Simulation summary

crystal & case & method & remark & anharmonic wavenumber (Morse estimate) [cm-1] \\
\hline
OH-terminated α-cristobalite SiO2(101) with 4.9 single Si-OH groups per nm² & band of the O-H stretch of hydrogen-bonded OH bonded to Si (one mode per cell) at the reacting site before the step O-MoOCl3* + H2O → O-MoOCl2(OH)* + HCl (earlier: MoOCl4 binds at O-H and loses Cl as HCl), 1.6 nm² supercell & r2SCAN+rVV10 & such values missed their lab check in r2SCAN+rVV10; rough for a hydrogen-bonded group & 3460 \\
β-Si3N4(0001) surface terminated with 6.0 NH2 and 6.0 NH per nm² & band of the N-H stretch of hydrogen-bonded NH bonded to two Si (one mode per cell) at the reacting site after the step N-H* + B2H6 → N-B2H5* + H2, 1.5 nm² supercell & r2SCAN+rVV10 & such values missed their lab check in r2SCAN+rVV10; the product may have lower forms; rough for a hydrogen-bonded group & 3120 \\